First-principles data

Formula; Space group; Case; Theory; Result
ZrZnPbAl; Pmmm; -2.4% (001) biaxial strain; r²SCAN; "maximum distance from Pb to its first-shell neighbors 3.080 angstrom; relative change in the (001) interplanar spacing 2.746 %"
Pd4NiCuSn2; Pmmm; -; PBEsol; ΔHf -0.40 eV atom⁻¹
CoNiGe2; P21/m; -; LDA; computed bandgap energy 0.00 eV
Zr6MnSn2; P-62m; external pressure of 2 GPa; r²SCAN; average DOS within approximately ±0.2 eV of the Fermi level 1.026 states/eV per atom